Calculated properties

HSE gives BaIrPdO6 [P312] (-0.8% (0001) biaxial strain) a maximum atom-resolved spin moment of 1.324 μ_B, an E_strained − E_unstrained of 1.325 meV/atom and an average of the two in-plane principal stresses (tension taken as positive) of -1.784 GPa.

HSE predicts that FePdCu2 [P4mm] (+2% axial strain in the [100] direction) has a maximum atom-resolved spin moment of 3.441 μ_B, an E_strained − E_unstrained of 2.778 meV/atom and a σ (uniaxial, tension positive) of 2.824 GPa.

PBEsol+SOC predicts that Cs2KMoBr6 [Fm-3m] has a maximum atom-resolved spin moment of 2.405 μ_B and a magnitude of the largest atomic orbital magnetic moment of 0.024 μ_B.

BLYP predicts that NiCN2 (nickel carbodiimide) [Cmcm] has a maximum atom-resolved spin moment of 1.116 μ_B.